Calculated properties

According to GGA-PBEsol, a FeCo3Pt(010) slab in #11 (film thickness 3.6 Å) has a vacuum work function of 4.86 eV.
According to r²SCAN, an YCuSi(11-20) slab in #187 (film thickness 12.2 Å) has a vacuum work function of 3.99 eV.
According to r²SCAN, the (110) surface of SrLa2Ag in P4mm (10.6 Å film) has a vacuum work function of 2.69 eV.
At the GGA-PBEsol level, a Hf2Ru(110) slab in #123 (film thickness 9.1 Å) shows a vacuum work function of 4.20 eV.